DFT results

NiCo3 (P4/nmm) / WC / D(E) averaged from about 0.2 eV below to about 0.2 eV above EF 1.096 states/eV per atom / spin polarisation near the Fermi level -71.22 % / largest local spin magnetic moment μ_spin 1.668 Bohr magnetons
Au5Ag4Sn (P3m1) / r2SCAN meta-GGA / D(E) averaged from about 0.2 eV below to about 0.2 eV above EF 0.263 states/eV per atom
TiCo2Si6 (P-3m1) / LDA (VWN) / D(E) averaged from about 0.2 eV below to about 0.2 eV above EF 0.361 states/eV per atom
Cu2Ag7 (P-31m), at 12 GPa / AM05 / D(E) averaged from about 0.2 eV below to about 0.2 eV above EF 0.226 states/eV per atom
Ir7Pd2 (P-31m) / WC / D(E) averaged from about 0.2 eV below to about 0.2 eV above EF 1.168 states/eV per atom
3R-niobium disulfide / GFN1-xTB (tight binding) (remark: doubtful: it relaxed to a cell whose proportions differ from the given one's by over 8%) / D(E) averaged from about 0.2 eV below to about 0.2 eV above EF 1.407 states/eV per atom / average Fermi velocity 1.155 10⁵ m/s / C11 105.9 GPa / C12 40.82 GPa / C13 22.41 GPa / C33 159.5 GPa
In3As2Sb (P-3m1), +2.4% axial strain in the [0001] direction / MS-B86bl / D(E) averaged from about 0.2 eV below to about 0.2 eV above EF 0.477 states/eV per atom
Mg6SnAl (P4/mmm) / DFT-LDA / D(E) averaged from about 0.2 eV below to about 0.2 eV above EF 0.409 states/eV per atom / G_Hill 26.06 GPa / polycrystalline Young's modulus (Hill) 66.98 GPa / C11 88.25 GPa / C12 30.09 GPa / C13 34.79 GPa
TaPt6Pb (P4/mmm) / r2SCAN meta-GGA / D(E) averaged from about 0.2 eV below to about 0.2 eV above EF 0.487 states/eV per atom / G_Hill 48.06 GPa / polycrystalline Young's modulus (Hill) 133.9 GPa / C11 308.9 GPa / C12 179.0 GPa / C13 161.6 GPa
MoRh4 (I4/mmm) / PBEsol+D3(BJ)-ATM (remark: doubtful) / D(E) averaged from about 0.2 eV below to about 0.2 eV above EF 1.082 states/eV per atom
FeIrPt6 (I4/mmm), +2% (001) biaxial strain, out-of-plane dimension fixed / DFT (PBEsol) / D(E) averaged from about 0.2 eV below to about 0.2 eV above EF 0.929 states/eV per atom / spin polarisation near the Fermi level 11.35 % / largest local spin magnetic moment μ_spin 3.189 Bohr magnetons / MAE (positive for easy axis) -0.404 meV/atom / magnetocrystalline anisotropy energy density (positive for an easy axis) -4.287 MJ/m³ / orbital magnetic moment of the most magnetic element 0.073 Bohr magnetons
Pt7Al (Fm-3m) / DFT-LDA (remark: doubtful) / D(E) averaged from about 0.2 eV below to about 0.2 eV above EF 1.046 states/eV per atom
Ga3Al2N2Sb3 (Cm) / PBEsol+D3(BJ) / D(E) averaged from about 0.2 eV below to about 0.2 eV above EF 0.135 states/eV per atom
La2CdSi2 (C2/m) / r2SCAN meta-GGA / D(E) averaged from about 0.2 eV below to about 0.2 eV above EF 0.284 states/eV per atom
In3Pt2Ga4 (C2/m), in the Mg3Pt2Ga4 lattice / r2SCAN meta-GGA / D(E) averaged from about 0.2 eV below to about 0.2 eV above EF 0.391 states/eV per atom
LaPdAuSn2 (P4/nmm), -0.75% axial strain in the [110] direction / DFT (PBEsol) / D(E) averaged from about 0.2 eV below to about 0.2 eV above EF 0.395 states/eV per atom / strain energy per atom 0.288 meV/atom / uniaxial tensile stress (negative in compression) -0.524 GPa
MnBi2AlO6 (R3) / BEEF-vdW / D(E) averaged from about 0.2 eV below to about 0.2 eV above EF 0.319 states/eV per atom / spin polarisation near the Fermi level 100 % / largest local spin magnetic moment μ_spin 3.668 Bohr magnetons
La2InTe (Cmcm) / HSE06 hybrid DFT / D(E) averaged from about 0.2 eV below to about 0.2 eV above EF 0.470 states/eV per atom
V4Pd (Fmmm) / DFT (PBEsol) / D(E) averaged from about 0.2 eV below to about 0.2 eV above EF 1.230 states/eV per atom / G_Hill 51.04 GPa / polycrystalline Young's modulus (Hill) 141.4 GPa / Poisson's ratio νH in the Hill approximation 0.385 / longitudinal sound speed in the polycrystalline material 5.929 km/s / polycrystalline transverse sound velocity 2.565 km/s
cobalt mononitride (F-43m) / r2SCAN meta-GGA / D(E) averaged from about 0.2 eV below to about 0.2 eV above EF 0.718 states/eV per atom / average Fermi velocity 5.001 10⁵ m/s
La2Zn5Al3 (P-4m2), at 4.5 GPa / optB88-vdW (remark: doubtful) / D(E) averaged from about 0.2 eV below to about 0.2 eV above EF 0.394 states/eV per atom
YNiMn (Pmma) / DFT (PBEsol) / D(E) averaged from about 0.2 eV below to about 0.2 eV above EF 1.230 states/eV per atom / G_Hill 39.77 GPa / polycrystalline Young's modulus (Hill) 107.2 GPa / Poisson's ratio νH in the Hill approximation 0.347 / longitudinal sound speed in the polycrystalline material 5.057 km/s / polycrystalline transverse sound velocity 2.445 km/s
BaIrPb (P4/nmm) / HSEsol / D(E) averaged from about 0.2 eV below to about 0.2 eV above EF 0.496 states/eV per atom
Pt2NiCo3 (C2/m) / r2SCAN meta-GGA / D(E) averaged from about 0.2 eV below to about 0.2 eV above EF 0.848 states/eV per atom / spin polarisation near the Fermi level -65.96 % / G_Hill 82.51 GPa / polycrystalline Young's modulus (Hill) 218.9 GPa / largest local spin magnetic moment μ_spin 2.092 Bohr magnetons / Poisson's ratio νH in the Hill approximation 0.327